Calculated properties

formula; symmetry; case; theory; remark; result
C; Fd3̄m; glide on (111) with slip vector 1/2[11̄0], shuffle set, free-hole concentration of 10×10²⁰ cm⁻³; HSE06 on r2SCAN geometries; not checked against measurements; unstable stacking fault energy γ_usf with relaxation only normal to the slip plane 9766 mJ/m²
Ti-doped tetragonal ZrO₂ (P42/nmc) with 12.5% of the cation sites substituted; -; film constrained in plane to the (111) net of the polar phase, biaxially strained by 0%, own lowest-energy orientation, alloy modeled by one Zr₂₈Ti₄O₆₄ SQS; DFT (r2SCAN); "not checked against measurements; the tetragonal cell is distorted, and is tetragonal only on average"; "minimum pseudocubic lattice parameter 5.054 angstrom; length of the middle pseudocubic axis 5.069 angstrom; longest pseudocubic axis 5.289 angstrom"
the reaction CH2NH2* → CH2* + NH2* on Mo(110); -; -; r2SCAN+rVV10//rev-vdW-DF2; not checked against measurements; ΔE_r (each adsorbed species calculated separately) -1.02 eV
amorphous SiO2 with 4.1 OH per nm²; -; "surface O atom (bonded to H and Si, and to Mg of the adsorbate; level with the adsorbate-free surface's top heavy atom; one of 2 alike) beside intact adsorbed MgCp2, coverage 0.69 per nm²"; PBEsol ΔSCF on r2SCAN+rVV10 geometries; "its lab check passed, but had no case like this; one small patch, and a learned potential made the glass; the surface is metastable, as it has a lower form; partly dissociated, with a bond stretched by over 18%"; "O 1s binding energy (referenced to the vacuum level of the adsorbate-free surface, calibrated to one measured line) 538.05 eV; O 1s CLS relative to the substrate component -0.11 eV"
gas-phase reaction CH3N(CH3)CH2CH2NCH2 → HN(CH3)2 + CH2CHNCH2; -; -; RPBE//PBE0-D3(BJ); the same calculation in ωB97M-V missed its lab check on main-group barriers; activation enthalpy of an individual reaction step at 298 K 193.1 kJ/mol
hexagonal 2H-MoSe₂ (P63/mmc) with Se sites 2.08% occupied by P (6.7×10²⁰ dopants/cm³); -; bulk layered material, ordered neutral dopants, lattice constants fixed at pristine r2SCAN+rVV10 values, SOC neglected; r2SCAN on r2SCAN+rVV10 geometries; "the same calculation in HSE06 missed its lab check; the sampled k-points may miss some valleys"; "optical effective mass of the valence-band holes 1.04 mₑ; plasma energy E_p without background dielectric screening 0.942 eV"
bare copper(111); -; "reaction [C5H7O2]* + HfCpCl3 → Cl* + [C5H7O2]Hf(C5H5)Cl2* (HfCpCl3 = trichloro(cyclopentadienyl)hafnium) at a full inhibitor layer of acetylacetone (enol) (bound by Hacac → C5H7O2* + ½ H2; 2.7 per nm²), 1.48 nm² periodic slab model"; rev-vdW-DF2//r2SCAN+rVV10; "not checked against measurements; a product has no bond to the surface, and might desorb"; final-state energy with products adsorbed, relative to reactants at infinite separation -1.87 eV
F⁻ formation from gaseous MoHF₄ by electron-induced ion-pair dissociation, leaving MoHF₃⁺; -; -; CCSD(T)//ωB97X-D3(BJ); not checked against measurements; thermodynamic threshold energy at 0 K 10.03 eV
InCl3 adsorbed on bare CoSi2(111), ending in a Si-Co-Si trilayer; -; coverage 0.91 per nm², reacted: split into InCl2 (on Co and Si) and Cl (on Co and Si), 1 In-Cl bond opened; r2SCAN+rVV10; "not checked against measurements; counts from the monomer, though the vapour can be largely dimers; other products may be lower"; adsorption energy with surface reaction, referenced to the gas-phase molecule (exothermic negative) -2.90 eV
non-crystalline InGaZnO₄ formed by cooling at 3 kelvin per picosecond; -; hydroxyl's H at interstitial H (charge +1); LAK on r2SCAN geometries; "such values missed their lab check, which had only other elements; a learned potential made the glass; some sites include a lasting rearrangement of the glass"; "²H C_Q magnitude (mean of 26 sites) 0.233 MHz; magnitude of the ²H NQCC C_Q, lowest of 26 sites 0.140 MHz; max. absolute ²H QCC (C_Q, 26 sites) 0.300 MHz; SD (1σ) of abs(C_Q) for ²H over 26 sites 0.041 MHz; ²H quadrupole coupling e²qQ/h (C_Q), average magnitude over the 4 sites with the H-bearing O bonded to 2 In and 1 Zn 0.270 MHz; ²H quadrupole coupling e²qQ/h (C_Q), average magnitude over the 3 sites with the H-bearing O bonded to 1 In and 1 Ga 0.209 MHz"
first intermediate in the aqueous cleavage of the Si-O bond of Si(OH)3-OSiH3 (a cluster model of SiO2) by water (helped by H2PO4⁻); -; "3 further explicit waters, etchant at 1 mol/L, associative path; at this point: adduct"; B3LYP-D4/C-PCM; -; interatomic distance r(Si-O) for the bond to the departing group 1.721 angstrom
gas-phase reaction Cu(acac)2 + H2 → CuH(acac) + Hacac; -; acac: acetylacetonato; transition-state theory on PBE0-D3(BJ); "not checked against measurements; the saddle lies below the separated products; oxidative addition wasn't searched"; "log10 of the pseudo-first-order rate constant in s⁻¹ at 100 Pa of co-reactant and 200 °C -8.0; log10 of the pseudo-first-order rate constant in s⁻¹ at 100 Pa of co-reactant and 300 °C -5.8; log10 of the pseudo-first-order rate constant in s⁻¹ at 100 Pa of co-reactant and 400 °C -4.3"
one Ru atom filling a single Al vacancy in the top atomic layer of the Al-terminated (110) facet of Al₃Ta; -; -; rev-vdW-DF2; -; "vertical offset of Ru above the highest atoms of the clean substrate -0.10 angstrom; off-center displacement of Ru 0.10 angstrom; closest ruthenium–aluminum contact distance 2.49 angstrom; closest ruthenium–tantalum contact distance 2.74 angstrom; AIM atomic charge q_Ru -2.02 e; greatest distance moved by a host atom 0.13 angstrom"
Be and Sn co-doped wurtzite GaN (25% and 25% of cation sites, respectively); -; unstressed, disorder represented by a single Ga₂₄Be₁₂Sn₁₂N₄₈ quasirandom cell; DFT (LDA); the same calculation in HSE06 missed its lab check; calculated band-gap energy (counting any defect levels) 1.13 eV
gaseous LaFCl2; -; name: dichlorofluorolanthanum; binary-encounter-Bethe (BEB) theory on Hartree-Fock orbitals with an ωB97M-V threshold; "not checked against measurements; Hartree-Fock's electronic state may differ from DFT's"; "maximum total EI cross section 11.8 Å²; electron impact energy at maximum σ_ion 76 eV"
reaction IrF₆* + AlCl₂* → IrF₅* + AlCl₂F* on the Al/Ir-terminated IrAl(110) surface; -; -; RPBE//rev-vdW-DF2; "this method puts whole depositions too far uphill; the surface itself rearranges"; ΔE_r (each adsorbed species calculated separately) -2.91 eV